Computed values

| Formula | Case | Method | Remark | Mean energy of the Nb d level in the conduction band relative to the VBM [eV] | Lower edge of the Nb d level in the conduction band relative to the VBM [eV] | Maximum energy of the Nb d band within the conduction band (VBM = 0) [eV] | Fractional occupancy f of the Nb d resonance in the conduction band [%] | Dopant (Nb) contribution to the Nb d level within the conduction band (CB) [%] |
|---|---|---|---|---|---|---|---|---|
| cubic SrTiO3 (Pm-3m) with Nb on 12.5% of the Ti sites (2.1×10²¹ cm⁻³) | periodic array of neutral dopants, at the undoped r2SCAN lattice, no spin-orbit coupling | r²SCAN | not checked against measurements; forms that distort the whole host were lower | 4.96 | 4.71 | 5.27 | 0.0 | 31 |